Computed values

When Ta2ZrSi6 (tantalum zirconium silicide) (space group C222) is calculated with DFT (PBEsol), the resistivity at 300 K is 15.2 μΩ cm. When SrPd2P2 (strontium palladium phosphide) (space group I4/mmm) is calculated with r2SCAN meta-GGA, the resistivity at 300 K is 23.6 μΩ cm. When La3Zn2 (space group I4/mmm) is calculated with DFT (PBEsol), the resistivity at 300 K is 81.6 μΩ cm. When BaNi3Ga2 intermetallic (space group P6/mmm) is calculated with r2SCAN meta-GGA, the resistivity at 300 K is 20.8 μΩ cm. We ran DFT (PBEsol) on ZrInZn2 intermetallic (space group P4/mmm) and found that its resistivity at 300 K is 14.6 μΩ cm. We ran DFT (PBEsol) on Y2Pt3Si (yttrium platinum silicide) (space group R-3m) and found that its resistivity at 300 K is 18.5 μΩ cm. We ran DFT (PBEsol) on Sc2Ni2Si (scandium nickel silicide) (space group Immm) and found that its resistivity at 300 K is 32.4 μΩ cm. We ran r2SCAN meta-GGA on Ag6InSb (silver indium antimonide) (space group P-6m2) and found that its resistivity at 300 K is 14.3 μΩ cm. When Sr2Ni3P4 (strontium nickel phosphide) (space group P-4m2) (on the lattice of Ca2Ni3P4) is calculated with r2SCAN meta-GGA, the resistivity at 300 K is 23.6 μΩ cm. We ran DFT (PBEsol) on HfTa2Ge2Si4 (space group C222) and found that its resistivity at 300 K is 16.0 μΩ cm. We ran DFT (PBEsol) on Zr3AgAl3Si2 (zirconium silver aluminum silicide) (space group P-62m) (remark: doubtful) and found that its resistivity at 300 K is 251.2 μΩ cm. We ran DFT (PBEsol) on PdGe2 (space group Pnnm) and found that its resistivity at 300 K is 18.6 μΩ cm. We ran DFT (PBEsol) on Hf2Al intermetallic (space group P63/mmc) and found that its resistivity at 300 K is 41.0 μΩ cm. We ran r2SCAN meta-GGA on CsCl-type PdLi and found that its resistivity at 300 K is 2.7 μΩ cm. We ran r2SCAN meta-GGA on GeNb2SiSb2 (space group P-4m2) and found that its resistivity at 300 K is 23.8 μΩ cm. When Sr2Pt2In intermetallic (space group Immm) is calculated with r2SCAN meta-GGA, the resistivity at 300 K is 28.0 μΩ cm. When Au4PdIn intermetallic (space group C2/m) is calculated with r2SCAN meta-GGA, the resistivity at 300 K is 8.0 μΩ cm. We ran DFT (PBEsol) on Y2LiSb4 (space group P-4m2) (on the lattice of Y2ZnSb4) and found that its resistivity at 300 K is 23.1 μΩ cm. When Ti2ZnSn intermetallic (space group P4/mmm) (on the lattice of Ti2ZnAl) is calculated with DFT (PBEsol), the resistivity at 300 K is 24.7 μΩ cm. We ran DFT (PBEsol) on Ca2RuGa3 intermetallic (space group R-3m) and found that its resistivity at 300 K is 47.9 μΩ cm. We ran r2SCAN meta-GGA on NbPd3 intermetallic (space group P63/mmc) and found that its resistivity at 300 K is 24.2 μΩ cm. When SrLaRu2Sn2 intermetallic (space group P4mm) is calculated with DFT (PBEsol), the resistivity at 300 K is 103.6 μΩ cm. Measurements on unstrained CoSi2 (Fm-3m) find a resistivity of 15 μΩ cm (single crystal, 298 K, high residual resistivity from defects). When fluorite-type cobalt disilicide (space group Fm-3m) (-1% biaxial strain in the (001) plane) is calculated with r2SCAN meta-GGA, the resistivity at 300 K is 8.8 μΩ cm. When CaPtGaAl2 intermetallic (space group I4mm) is calculated with r2SCAN meta-GGA, the resistivity at 300 K is 12.2 μΩ cm.